GW (G0W0@PBE) run on cubic SrF2, under biaxial strain of -2% in the (110) plane finished: calculated minimum direct energy gap = 10.35 eV
WC run on aluminum nitride (AlN), under biaxial strain of -0.75% in the (0001) plane finished: calculated minimum direct energy gap = 4.132 eV [experimental value: unstrained AlN (hexagonal, P63mc): band gap 6.28 eV (0 K)]
PBE0 run on indium phosphide (InP) finished: calculated minimum direct energy gap = 1.905 eV [experimental value: band gap 1.3 eV (sphalerite)]
r2SCAN0 run on ordered WS1.25Se0.75 (Pm, monoclinic), Pm-ordered, unlike-pair fraction 25% finished: calculated minimum direct energy gap = 2.674 eV